Simulation summary

According to r²SCAN, GdFeO3-type BiRhO₃ has an rms displacement of O along the a axis at 298 K of 0.086 angstrom, a square root of the b-axis mean-square displacement of O at 298 K of 0.104 angstrom and a root mean square atomic displacement (O, ∥ c, 298 K) of 0.083 angstrom.
At the r²SCAN level, ordered BeTe₀.₆Se₀.₄ (space group I4̄m2) (temp. 600 K) shows a κ_lat (a axis) of 19 W/m·K, a κL along b of 19 W/m·K and a c-axis lattice thermal conductivity of 10 W/m·K.
At the r2SCAN and r2SCAN+rVV10 level, P-copper tungsten sulfide shows a n (E ⊥ c) of 2.556 and a refractive index nc (E ∥ c) of 2.085.
At the HSE06 with spin–orbit coupling level, valence-band holes in CsMo₃Se₃ (space group P6₃/m) shows a thermoelectric power at 600 K and a carrier density of 1e+18 cm⁻³ of -3 μV K⁻¹, a thermoelectric power at 600 K and a carrier density of 1e+19 cm⁻³ of -1 μV K⁻¹ and a thermoelectric power at 600 K and a carrier density of 1e+20 cm⁻³ of 2 μV K⁻¹.
According to r²SCAN, C14 Laves phase DyMg₂ (space group P6₃/mmc) has a plasma frequency of 3.3 eV, a root mean square electron velocity on the Fermi surface of 0.35 ×10⁶ m/s, a N(EF) for both spins of 0.87 per eV per atom, a λ of 0.44, a transport e-ph coupling strength (λtr) of 0.44 and a phonon energy at which the cumulative transport electron-phonon coupling reaches half its total of 8.4 meV.
At the HSE06 with spin–orbit coupling level, valence-band holes in Sr₃Ca₂Si₂N₆ (space group C2/c) shows a peak relaxation-time-normalized power factor at room temperature of 7.0 ×10¹⁰ W/(m K² s), a peak relaxation-time-normalized power factor at 600 K of 16 ×10¹⁰ W/(m K² s) and a peak relaxation-time-normalized power factor at 900 K of 21 ×10¹⁰ W/(m K² s).
According to r2SCAN with spin–orbit coupling, valence-band holes in CaCuScTe₃ (space group P2₁/m) (remark: The undoped crystal's own electrons and holes change the coefficient by 10 μV/K or more up to 10¹⁸ per cm³ at 300 K, up to 10¹⁹ at 600 K and up to 10²⁰ at 900 K, and the second set's often at heavier doping and lower temperature too. Those values, of which some even have their sign reversed, hang on the gap, and on giving electrons and holes the same relaxation time. r2SCAN usually makes a gap too narrow. HSE06 gives these bands a gap of 0.70 eV) has a thermoelectric power at 900 K and a carrier density of 1e+18 cm⁻³ of -6 μV K⁻¹, a thermoelectric power at 900 K and a carrier density of 1e+19 cm⁻³ of 66 μV K⁻¹, a thermoelectric power at 900 K and a carrier density of 1e+20 cm⁻³ of 201 μV K⁻¹ and a thermoelectric power at 900 K and a carrier density of 1e+21 cm⁻³ of 76 μV K⁻¹.
At the r²SCAN level, AgGeO(AsO₄) (space group C2/c) (temp. 600 K) shows a lattice thermal conductivity of 2.0 W/m·K, a κL (isotopically pure) of 2.0 W/m·K, a lattice thermal conductivity including grain-boundary scattering (100 nm grains) of 1.8 W/m·K, a lattice thermal diffusivity αL of 0.61 mm²/s, a CV/V of 3.28 MJ/(m³ K) and a heat-capacity-weighted phonon–phonon linewidth in per cent of frequency of 5.6.
According to r2SCAN+U, Co2Te3O8 (space group C2/c) (at 300 K) has a κ_lat (a axis) of 2.7 W/m·K, a κL along b of 2.4 W/m·K and a c-axis lattice thermal conductivity of 2.8 W/m·K.
According to r²SCAN, ErNiP (space group P6₃/mmc) has an electrical resistivity at 300 K of 28 μΩ·cm.
At the HSE06 level, CoPt₃O₈ (space group R3̄m) shows an optical dielectric constant of 7.34, a RI of 2.71, a birefringence of 1.298, a below-gap reflectance of 0.212 and an αel of 22.1 Å³ per formula unit.
At the r²SCAN level, SrCa₂WO₆ (space group R3) shows a static relative permittivity of 14.
According to r²SCAN, Pd₂B (space group Pnnm) has an E_form of -0.3 eV per atom.
According to r2SCAN+rVV10, Th3Bi4 (space group I-43d) has a mean vibrational wavenumber of the Th sublattice of 84 cm^-1 and a mean vibrational wavenumber of the Bi sublattice of 87 cm^-1.
According to HSE06 with spin–orbit coupling, mobile electrons in melilite-type Sr₂ZnGe₂OS₆ has a thermoelectric power at room temperature and a carrier density of 1e+18 cm⁻³ of -335 μV K⁻¹, a thermoelectric power at room temperature and a carrier density of 1e+19 cm⁻³ of -154 μV K⁻¹ and a thermoelectric power at room temperature and a carrier density of 1e+20 cm⁻³ of -62 μV K⁻¹.
At the r²SCAN level, LiBeN (space group P2₁/c) shows an average on-site force constant of Li of 78 N/m, an average on-site force constant of Be of 274 N/m and an average on-site force constant of N of 304 N/m.
At the r²SCAN level, HgZn₂S₃ (space group Fdd2) shows a refractive index for light polarized along the a axis of 2.543, a refractive index for polarisation parallel to the b-axis of 2.530 and a refractive index nc (E ∥ c) of 2.514.
At the HSE06 level, CaRuO₄ (space group I4₁/amd) shows an optical dielectric constant of 3.54, a RI of 1.88, a birefringence of 0.144, a below-gap reflectance of 0.094 and an αel of 9.68 Å³ per formula unit.
At the r²SCAN level, Al5P3Se3 (space group Pmm2) shows a VBM shift per unit temperature at room temperature excluding lattice expansion of 0.36 meV/K, a shift of the valence band top due to zero-point vibrations in a fixed cell of 73 meV and a phonon-induced shift of the valence band top at room temperature in a fixed cell of 149 meV.
At the r2SCAN with spin–orbit coupling level, mobile electrons in BaCa₂MgSi₂O₈ (space group P3̄m1) shows a thermoelectric power at 600 K and a carrier density of 1e+18 cm⁻³ of -483 μV K⁻¹, a thermoelectric power at 600 K and a carrier density of 1e+19 cm⁻³ of -288 μV K⁻¹ and a thermoelectric power at 600 K and a carrier density of 1e+20 cm⁻³ of -118 μV K⁻¹.
According to r²SCAN, SrAu₂F₈ (space group I422) has an elastic constant C11 of 40.2 GPa, an elastic constant C12 of 26.0 GPa, an elastic constant C13 of 26.2 GPa, an elastic constant C33 of 55.3 GPa, an elastic constant C44 of 15.7 GPa and an elastic constant C66 of 16.7 GPa.
According to r2SCAN+rVV10, Ca₂MnTe₃ (space group Cmcm) (remark: has imaginary modes) has a minimum phonon frequency (negative if imaginary) of -10 cm^-1, a maximum phonon frequency of 234 cm^-1 and a highest long-wavelength LO phonon frequency ωLO of 233 cm^-1.
According to r2SCAN+U and PBEsol+U, Sr3TiMo2O9 (space group C2) has an elastic constant C46 of -19.3 GPa.
According to r²SCAN, stillwellite-type BaBAsO₅ has a Raman shift Δν̃ of the most intense peak of 863 cm^-1, a percent of the area under the Raman spectrum due to the strongest band of 33, a Raman efficiency dS/dΩ of the most intense line of 120 ×10⁻⁹ per cm per sr, a Raman efficiency summed over all modes of 350 ×10⁻⁹ per cm per sr and an average electronic dielectric constant of 2.94.
According to r2SCAN+rVV10, YAg₃Te₃ (space group R3̄) (remark: without LO-TO splitting) has a maximum zone-center phonon frequency (no LO-TO splitting) of 157 cm^-1.
According to r²SCAN, Ca₂CuO₂F₂ (space group I4/mmm) (remark: without LO-TO splitting) has a maximum zone-center phonon frequency (no LO-TO splitting) of 598 cm^-1.
At the r2SCAN+U level, manganese trifluoride (space group Pbam) (remark: has imaginary modes) shows a minimum phonon frequency (negative if imaginary) of -284 cm^-1.
According to r2SCAN+rVV10, stannite Cu₂CdSiTe₄ (temp. 300 K) has a median mean free path of heat-carrying phonons of 120 nm, a median group velocity of heat-carrying phonons of 1.9 km s⁻¹ and a τ_median of heat-conducting phonons of 50 ps.
At the r2SCAN with spin–orbit coupling level, Ba2ZnAsN (space group P21/m) (remark: The undoped crystal's own electrons and holes change the coefficient by 10 μV/K or more up to 10¹⁸ per cm³ at 900 K, and the second set's often at heavier doping and lower temperature too. Those values hang on the gap, and on giving electrons and holes the same relaxation time. r2SCAN usually makes a gap too narrow. HSE06 gives these bands a gap of 1.31 eV) shows a Seebeck coefficient along the maximum-conductivity direction at zero doping and T = 600 K of 545 μV K⁻¹, a Seebeck coefficient along the maximum-conductivity direction at zero doping and T = 900 K of 347 μV K⁻¹, an undoped Seebeck coefficient along the second-best conducting direction at 600 K of -402 μV K⁻¹, an undoped Seebeck coefficient along the second-best conducting direction at 900 K of -296 μV K⁻¹, a Seebeck coeff. (intrinsic, 3rd most conductive direction, 600 K) of -373 μV K⁻¹ and a Seebeck coeff. (intrinsic, 3rd most conductive direction, 900 K) of -315 μV K⁻¹.
At the r2SCAN+rVV10 level, Ca₃Se₂S (space group Immm) shows a specific heat cv at 298 K of 0.454 J g⁻¹ K⁻¹.
According to r²SCAN, Bi₄V₂O₁₁ (space group P1̄) has a wavenumber of the highest-lying longitudinal polar phonon of 955 cm^-1.
At the r²SCAN level, Al2MoO6 (space group P42/mnm) (at 300 K) shows a lattice thermal conductivity of 11 W/m·K, a κL (isotopically pure) of 11 W/m·K, a lattice thermal conductivity including grain-boundary scattering (100 nm grains) of 7.6 W/m·K, a lattice thermal diffusivity αL of 3.8 mm²/s, a CV/V of 2.97 MJ/(m³ K) and a heat-capacity-weighted phonon–phonon linewidth in per cent of frequency of 2.1.